DFT results

formula	space group	theory	smallest first-neighbour distance of calcium [angstrom]	longest Ca–X distance (X = first-shell neighbor) [angstrom]
BaCaAl₇Ga intermetallic	P2, no. 3	GGA-PBE	3.402	3.616
BaCaCd4Sb4	P2/m	GGA-PBE	3.299	3.415